| Formula | Symmetry | Case | Theory | Remark | Result |
|---|---|---|---|---|---|
| B diffusing outward at the Ni(111) surface in the ferromagnetic state | - | 2.1 B atoms/nm², from its most stable site up to 2.15 Å deep to that on the surface | rev-vdW-DF2 + harmonic transition-state theory | not checked against measurements | rate constant at 200 °C expressed as log₁₀(k/s⁻¹) -2.3; rate constant at 300 °C expressed as log₁₀(k/s⁻¹) 0.4; rate constant at 400 °C expressed as log₁₀(k/s⁻¹) 2.3 |
| SiO2 | P41212 | α-cristobalite structure, in tension along [100], other stresses relaxed | r²SCAN | - | Si-O bond length (most elongated bond of this type) under a tensile strain of 42.5% 2.228 Å |
| a-GaZnO (Ga:Zn = 1:1) | - | O atom (bonded to 2 Ga and 2 Zn; 3.82 Å from the defect) at an O vacancy holding one H (charge +1; as H on metal; the missing O was bonded to 2 Ga and 1 Zn; nearest metals Ga at 1.8 Å, Ga at 1.9 Å, Zn at 2.6 Å, Zn at 2.9 Å and Ga at 3.3 Å) | r²SCAN | not checked against measurements; a learned potential made the glass; without the cell's charged background, about 0.2 eV higher per unit of positive charge; with the core hole its sign may differ | initial-state O 1s core-level binding energy shift relative to the O average in the defect-free film 0.62 eV; O 1s BE shift (initial state only, same atom, defective minus pristine) 0.17 eV |
| clean Pt(111) surface | - | surface Pt atom (bonded to 9 Pt, and to O of the adsorbate; 0.1 Å above the adsorbate-free surface's top heavy atom; one of 3 alike) beside adsorbed atomic O, coverage 0.94 per nm² | r2SCAN ΔSCF on r2SCAN+rVV10 geometries | - | Pt 4f7/2 BE (vs. E_F, one-point calibration to experiment) 71.26 eV; ΔBE(Pt 4f7/2) vs. the substrate peak 0.20 eV; initial-state Pt 4f7/2 chemical shift referenced to the substrate signal 0.06 eV; final-state contribution to the Pt 4f7/2 core-level shift relative to the substrate peak 0.14 eV |
| Si dangling bond (backed by two Si and one O) with added Br near the interface of SiO2 on Si0.75Ge0.25(001) strained to Si | - | 0.8 Å into the Si0.75Ge0.25 from interface 2 | HISS | one site in one model; the site was built around H, so may be tight; a lower structure may be missing; not checked against measurements | bromine binding energy (positive when bound, relative to the free atom) for a charge-conserving reaction at q = 0 1.47 eV; Br BE w.r.t. isolated atom (Fermi level at Si0.75Ge0.25 VB maximum, positive = bound) 1.05 eV; binding energy with respect to free atomic bromine for a mid-gap Fermi level in Si0.75Ge0.25 (positive means favourable) 1.47 eV; energy gain on capture of a neutral Br atom from vacuum (Fermi level at the Si0.75Ge0.25 conduction-band minimum, positive if exothermic) 1.47 eV |
| a single N adatom on bare WC(0001), ending in W | - | - | RPBE | not checked against measurements | adatom adsorption energy E_ads (gas-phase atom as zero, negative if bound) -6.684 eV |
| the aqueous cleavage of the Si-O bond of SiF3-OZr(OH)3 (a cluster model of a silicate of Zr) by water (helped by H3PO4) | - | 3 further explicit waters, etchant at 1 mol/L, associative path | r2SCAN-D4/SMD//B3LYP-D4 | this method missed its lab check; the change with temperature is unreliable; the metal has fewer neighbors than in many solids, so may react far more easily than its film; the metal may hold too few waters; forms with a further bridge, which can be much lower, were left out | log10 of the reaction rate per bond in 1/s from the Eyring equation at 80 °C with 1 M etchant 7.5; log10 of the reaction rate per bond in 1/s from the Eyring equation at 160 °C with 1 M etchant 8.5 |
| Cl on O's site in amorphous In-Ga-Zn oxide (In:Ga:Zn = 1:2:1) | - | mean over sites | HSE06 (relaxed in HSE06) | a learned potential made the glass; not checked against measurements; the sites that gave a value needn't be typical | Fermi level, counted upwards from the conduction band minimum, at which the ion takes two electrons and parts into a neutral O vacancy and a distant ion (charge +1) 0.42 eV |
| hydroxylated α-Al2O3 (0001) facet with bridge-bonded OH at a surface concentration of 15.3/nm² | - | O atom (bonded to C and Al; accepting an H bond from O; one of 3 alike) of intact adsorbed Al(OMe)3, coverage 0.73 per nm² | r2SCAN on r2SCAN+rVV10 geometries | - | ground-state Bader charge of O -1.38 e; final-state Bader charge of O, including the core-hole charge -0.77 e; adsorbate Bader electron gain in the core-hole state (overstates charge transfer) 0.10; spread of the O 1s initial-state shifts across like atoms (highest minus lowest) 0.39 eV |
| c-BAs | - | He_i diffusion, path: the lowest for long-range travel, charge 0 | PBEsol | not checked against measurements | migration energy ΔE_m 1.22 eV; volume of migration, defined as +∂E_m/∂p 2.2 Å^3; biaxial strain sensitivity of the activation energy for migration, (001) plane, tension positive -29 meV/%; (∂E_m/∂ε)_min over orientations, uniaxial stress along [110], tension positive -47 meV/%; largest (most positive) strain coefficient of the migration energy among orientations, under uniaxial tension along [110] 18 meV/% |
| SiH4* + I* → SiH3* + HI* on Si-terminated tetragonal MoSi2(112) at a precoverage of 5.6 I/nm² | - | 1.24 nm² cell | harmonic transition-state theory on RPBE//rev-vdW-DF2 | the surface itself rearranges; the layer rearranges into a higher form than its reference, and a lower one may exist; the search may have missed a lower arrangement of the layer | log₁₀(k_1/s⁻¹), forward step, per site with θ = 1 for each adsorbed reactant, T = 200 °C -7.4; log₁₀(k_1/s⁻¹), forward step, per site with θ = 1 for each adsorbed reactant, T = 300 °C -4.0; log₁₀(k_1/s⁻¹), forward step, per site with θ = 1 for each adsorbed reactant, T = 400 °C -1.6 |
| GaP | - | Br_i diffusion, path: the lowest for long-range travel, charge +1 | r²SCAN | not checked against measurements | migration energy E_m at ΔV/V_0 = -1.5% (hydrostatic) 1.063 eV; migration energy E_m at ΔV/V_0 = +1.5% (hydrostatic) 0.994 eV; migration energy at -2% biaxial strain in the (001) plane for the most favorable orientation 0.891 eV; migration energy at +2% biaxial strain in the (001) plane for the most favorable orientation 0.897 eV; activation energy for migration in the most favorable orientation, uniaxially stressed along [110] to -1% strain 1.058 eV; activation energy for migration in the most favorable orientation, uniaxially stressed along [110] to +1% strain 1.066 eV |
| IrSi | Pnma | bound S–vacancy pair, with the vacancy on the Ir site,, S next to 4 Si and 1 Ir | r²SCAN | - | Bader charge on S -1.18 e; S Bader volume 18.0 Å^3 |
| AlN in the flat-layer P6_3/mmc-type hexagonal structure (planarity imposed), with Sr on 4.17% and Ge on 4.17% of cation sites | - | stress-free, one quasi-random Al44Sr2Ge2N48 cell | HSE06 on r2SCAN+rVV10 geometries | not checked against measurements | ΔE relative to wurtzite 278.2 meV per formula unit |
| amorphous In-Ga-Zn oxide (In:Ga:Zn = 3:2:1) | - | O atom (neighbours Ga at 1.88 Å (which has 4 O), Zn at 1.95 Å (4 O), In at 2.24 Å (5 O); 3.81 Å from the defect) at an O vacancy holding one H (charge -1; as H on metal; the missing O was bonded to 4 In; nearest metals In at 1.9 Å, In at 2.1 Å, In at 2.4 Å, In at 2.9 Å and Ga at 3.5 Å) | r2SCAN ΔSCF | not checked against measurements; a learned potential made the glass; it may ionize in a larger cell; metals trap two of the electrons, and in HSE06 such forms are almost never as stable as charge +1; without the cell's charged background, about 0.2 eV higher per unit of positive charge | XPS chemical shift ΔE_b of the O 1s level relative to its mean in the defect-free film -0.63 eV |
| elementary step SiH3Cl* → SiH3* + Cl* on the Co/Si-terminated CoSi(100) surface precovered by 0.6 iPr-dad nm⁻² | - | 1.56 nm² cell, iPr-dad: 1,4-diisopropyl-1,4-diazabutadiene | harmonic transition-state theory on RPBE//rev-vdW-DF2 | - | log10 of the reverse rate coefficient in s⁻¹ per surface site at 300 °C, for unit coverages of the reacting species 7.4; log10 γ (reaction probability per gas-phase collision with the surface, no blocking by the layer, 300 °C) -1.8 |